With TM, we obtain for Pd2Nb (#71) a formation energy of -0.43 eV per atom.

With PBEsol, we obtain for OsTi2 (#164) a bulk modulus of 203 GPa.

With HSE06, we obtain for NbKO2 (#160) a calculated smallest direct gap of 2.351 eV.

Calculations on AlIn3SbAs3 (#8) with PBE0 yield a volume of 28.4 Å³ per atom.

With B3PW91, we obtain for TaScN2O (#42) a calculated smallest direct gap of 3.138 eV.

Calculations on CuAl2-type CuIn2 (+3% shear strain between [001] and [100]) with r²SCAN yield a density of states within about 0.2 eV of the Fermi level of 0.359 states/eV per atom, an energy relative to the unstrained cell of 0.860 meV/atom and a shear stress of 0.604 GPa.

With HSE06, we obtain for Cu2Pd3V (#123) a volume of 13.6 Å³ per atom.

With r²SCAN, we obtain for KBa2PO (P4/mmm) a volume of 28.0 Å³ per atom.